DFT results

O vacancy in a stack of amorphous SiO2 sandwiched between Mo(110) electrodes, with an excess of 1.8 O per nm², d = 1.6 Å from the electrode's outermost plane, interface 2, 3 Mo + 1 Si coordination, 8.9×10¹³ cm^-2 by HSE06 hybrid DFT (remark: one site in one model; only metastable here) -> number of electrons donated to the metal gate by the defect, Bader partitioning 0.46
V3B2 (space group #127) by RPBE//rev-vdW-DF2 (remark: not checked against measurements) -> ΔE_f -0.72 eV per atom [measured: formation enthalpy = -303.76 kJ/mol (298 K)]
reaction Ru(cymene)(chd)* → Ru(cyclo[C(CH(CH2)(CH3))CHCHC(CH3)CHCH])(chd)* + H* on Ru(10-15), chd: 1,3-cyclohexadiene, cymene: p-cymene by harmonic transition-state theory on rev-vdW-DF2 (remark: this method missed its lab check on barriers) -> log₁₀ of the forward rate constant k_f (s⁻¹) at 200 °C 6.4, log₁₀ of the forward rate constant k_f (s⁻¹) at 300 °C 7.4, log₁₀ of the forward rate constant k_f (s⁻¹) at 400 °C 8.2, lg(k_rev/s⁻¹) at 300 °C, site-normalised, unit coverages 7.5, log10 γ at 300 °C, γ = reaction probability per gas-surface collision 0.0
FeSi-type RuSi (space group P213), interstitial Na by DD-RSH-CAM (remark: the guest may have taken a host atom's site; this charge state isn't settled) -> Na–Si nearest-neighbour bond length for charge -1 2.34 Å
O vacancy near the interface of monoclinic HfO2(001) on amorphous SiO2, 5.9 Å into the monoclinic HfO2 from interface 1, total charge 0, reaction: among the atoms of the O vacancy + H2, a step that breaks Hf-H, Hf-H and Hf-H and forms Hf-H and Hf-H by r²SCAN+rVV10 (remark: one path at one site in one model; not checked against measurements) -> energy change of the reaction (products minus reactants) 0.12 eV
As dangling bond (back-bonded to two Ga and one In) with added H near the Al2O3/In0.5Ga0.5As(110) interface, 1.0 Å into the In0.5Ga0.5As from interface 2, lower (110) face of In0.5Ga0.5As against Al2O3 by HISS (remark: one site in one model; shallow levels aren't counted; a lower structure may be missing) -> charge state with the lowest formation energy at every Fermi level in the In0.5Ga0.5As gap 0.00 e
fifth intermediate in the aqueous cleavage of the Si-N bond of SiF3-NHSiH3 (a cluster model of silicon nitride) by water (helped by H3PO4), 3 further explicit waters, etchant at 1 mol/L, associative path; at this point: adduct by ωB97M-V/SMD//B3LYP-D4 -> Si-N WBO (bond to leaving group) 0.45, charge of the central Si in Knizia's intrinsic atomic orbital scheme 2.00 e, IAO charge on the leaving N -0.94 e, new-bond Si–O Wiberg index 0.73
a-InGaZnO4 model prepared by cooling at 270 K/ps, Ga atom (neighbours O at 1.83, 1.87, 1.89 and 1.90 Å; nearest metal Zn at 2.94 Å; 4.63 Å from the defect) at an O vacancy (charge +1; the missing O was bonded to 1 In, 1 Ga and 2 Zn; nearest metals Ga at 1.8 Å, In at 2.1 Å, Zn at 2.3 Å, Zn at 2.5 Å and In at 3.6 Å) by HSE06 on r²SCAN geometries (remark: a learned potential made the glass; this form is never the stable one in HSE06) -> N_s↑ − N_s↓ in the atom's PAW sphere 0.003 electrons, p-projected spin density integrated over the atomic PAW sphere 0.004 electrons, local d spin magnetization in the PAW sphere 0.001 electrons
shorted metal-ferroelectric-metal structure of Pca2_1 Hf0.5Zr0.5O2(111) with Ru(0001) as top and bottom electrodes, 10 cation planes thick, ordered alloy, hcp Ru strained to fit the film, abrupt single-domain model, polarization counted from cubic fluorite, at the interface that the polarization points away from by r²SCAN+rVV10 (remark: not checked against measurements) -> number of contacts from film O to electrode Ru, normalized by interface area 11.0 per nm², shortest O(film)–Ru(electrode) distance 1.98 Å, mean contact distance between the film's oxygen and the electrode's ruthenium atoms 2.19 Å, number of contacts from film Zr to electrode Ru, normalized by interface area 17.7 per nm², shortest Zr(film)–Ru(electrode) distance 2.96 Å, mean contact distance between the film's zirconium and the electrode's ruthenium atoms 3.44 Å
amorphous Al2O3 with 7.2 OH/nm², reaction SiPh(OMe)3 → SiPh(OMe)2* + OMe* (SiPh(OMe)3 = trimethoxy(phenyl)silane), 2.22 nm² supercell by optB88-vdW//r²SCAN+rVV10 (remark: r2SCAN+rVV10 missed its lab check on barriers; one patch of a glass that a learned potential made; the slab has a lower form) -> energy barrier with respect to the adsorbed state 1.19 eV, transition-state energy referenced to the reactants at infinite separation -0.64 eV
clean W(110), ordered monolayer of the phosphonic acid C4H11O3P (R-PO(OH)2 → RPO3* + H2, R = butyl), grafting density 4.72 molecules/nm², 1 per simulation cell by optB88-vdW on rev-vdW-DF2 geometries (remark: not checked against measurements; noisy by about 0.05 eV) -> substrate work function before coating 5.07 eV
N2O(a) → N2(a) + O(a) on the Rh(111) facet by harmonic transition-state theory on rev-vdW-DF2 (remark: this method missed its lab check on barriers) -> log₁₀ of the forward rate constant k_f (s⁻¹) at 200 °C 11.7, log₁₀ of the forward rate constant k_f (s⁻¹) at 300 °C 12.1, log₁₀ of the forward rate constant k_f (s⁻¹) at 400 °C 12.3, lg(k_rev/s⁻¹) at 300 °C, site-normalised, unit coverages -10.7, log10 γ at 300 °C, γ = reaction probability per gas-surface collision -0.1
C (space group Fd-3m), Ni on C's site, in its lowest form at each charge by DD-r²SCAN (remark: the spin is unsure) -> (+/0) thermodynamic transition level above the valence band edge 1.49 eV, pressure dependence of the (+1/0) level above E_V, d(E_T − E_V)/dP 3 meV/GPa, ∂(E_CBM − ε(+1/0))/∂P 2 meV/GPa
Ta(NH3)Br3*-to-Ta(HBr)(NH2)Br2* step on an ε-TaN(10-11) slab terminated by N atoms by harmonic transition-state theory on RPBE//rev-vdW-DF2 (remark: only an estimate, as no saddle converged) -> log₁₀ of the forward rate constant k_f (s⁻¹) at 200 °C -5.4, log₁₀ of the forward rate constant k_f (s⁻¹) at 300 °C -2.3, log₁₀ of the forward rate constant k_f (s⁻¹) at 400 °C -0.1, log₁₀ of the backward rate constant k_b (s⁻¹) at 300 °C 9.0
zinc-blende SiGe (space group F-43m), interstitial Zn, an ordered alloy, charge +2, atom: Ge with 4 Si at 2.40 to 2.47 Å and 1 Zn at 2.82 Å, 2.8 Å from the defect by r²SCAN ΔSCF (remark: such values missed their lab check; one k-point can split like atoms by about 0.3 eV; less sure, as charge may have moved towards the hole) -> binding-energy shift of the Ge 2p photoemission peak from its position in the defect-free material 0.70 eV, screening contribution to the Ge 2p binding-energy shift with respect to the pristine crystal -0.05 eV
silicon (100)-(2×1) with a single hydrogen on each dimer atom, etch step F2(g) → F (on a further Si) + F (on its neighbour Si), with the surface's Si-Si and Si-Si parted (the first reaction of F2 near the Si-Si back bond of (*Si)2(*SiH)SiH), 1.18 nm² surface cell by ωB97M-V//r²SCAN+rVV10 (remark: not checked against measurements) -> energy of reaction, separated reactants to product -6.11 eV
molybdenum (space group #229), substitutional Ar on the Mo site at the 1/2⟨111⟩ screw dislocation, 1/2⟨111⟩ dislocation, line along ⟨111⟩, one defect every 8.1 Å along the dislocation by r²SCAN on PBEsol geometries (remark: this method missed its lab check in other metals) -> defect–dislocation interaction energy, with attraction counted as positive 1.61 eV
cyclo[CH2CH2CH2CH2CH2] adsorbed on θ-phase CuAl2(001) with Al termination by detailed balance with unit sticking on rev-vdW-DF2 (remark: this method missed its lab check on binding energies) -> log10 k_des (s⁻¹) at 200 °C 11.6, log10 k_des (s⁻¹) at 300 °C 12.2, log10 k_des (s⁻¹) at 400 °C 12.6
aqueous cleavage of the Si-O bond of Si(OH)3-OAl(OH)3⁻ (a cluster model of a silicate of Al) by H3PO4, 3 additional explicit H₂O, etchant at 1 mol L⁻¹, associative reaction path by ωB97M-V/C-PCM//B3LYP-D4 (remark: this method missed its lab check; the metal has fewer neighbors than in many solids, so may react far more easily than its film; the metal may hold too few waters; forms with a further bridge, which can be much lower, were left out) -> maximum Gibbs energy rise from the reactants or any minimum to a later transition state at 25 °C 77.8 kJ/mol, log10 of the reaction rate per bond in 1/s from the Eyring equation at 25 °C with 1 M etchant -0.8
BaZrO3 in its perovskite form, relaxed to zero stress, I4/mcm symmetry, referred to the pseudocubic cell with a ≤ b ≤ c by PBEsol on r²SCAN+rVV10 geometries (remark: not checked against measurements; its symmetry isn't settled) -> avg. O Born effective charge (BEC, aa component) -2.95 e, mean oxygen dynamical effective charge along the b axis -2.95 e, mean Z*_cc(O) -2.96 e
a polycrystalline C11b WSi2 interconnect line with no liner, trench twice as deep as wide, 295 K, diffuse walls, grains as long as the conductor is wide by r²SCAN + a Boltzmann-Landauer line model (remark: not checked against measurements; some of the line model's inputs missed their lab checks; the grain boundaries' resistance may depend on the cell; the grain boundaries' resistance may not be converged; another form of a grain boundary would change it) -> resistivity added by grain-boundary scattering (10 nm wide trench) 183 μΩ cm, resistivity added by grain-boundary scattering (20 nm wide trench) 91.4 μΩ cm
wurtzite aluminium nitride, substitutional magnesium on the aluminum site (Mg_Al), charge state -1, free-carrier scattering neglected, directionally averaged by HSE06 (partly with r²SCAN force constants) + T-matrix and Boltzmann transport (remark: the same calculation in r2SCAN missed its lab check on dopants that give free carriers; the defect's scattering is probably a little low) -> defect density threshold for 10% suppression of κ_ph at T = 300 K 4.2e+19 per cm³, defect density threshold for 50% suppression of κ_ph at T = 300 K 6.6e+20 per cm³
zinc-blende carborundum, substitutional rhenium on the carbon site (Re_C) by r²SCAN with HSE06 band edges (remark: spin-orbit coupling matters here, and is left out; less sure for a partly filled d or f shell) -> (2+/+) thermodynamic transition level above the valence band edge 0.88 eV, (2+/+) thermodynamic transition level below the conduction band edge 1.35 eV, (+/0) thermodynamic transition level above the valence band edge 1.93 eV, (+/0) thermodynamic transition level below the conduction band edge 0.30 eV
gas-phase reaction Hf(MeCp)2(CH3)2 + SiH3OH → Hf(OSiH3)(MeCp)2(CH3) + CH4, second reactant: a molecular model of a lone silanol, in its smallest model; surface modeled: silica by transition-state theory with Eckart tunneling on PW6B95-D3(BJ)//ωB97X-D3(BJ) (remark: not checked against measurements) -> log10 k_HPL at 100 °C (k in cm³/molecule/s) -16.8, log10 k_HPL at 200 °C (k in cm³/molecule/s) -16.7, log10 k_HPL at 300 °C (k in cm³/molecule/s) -16.6, log10 k_HPL at 400 °C (k in cm³/molecule/s) -16.5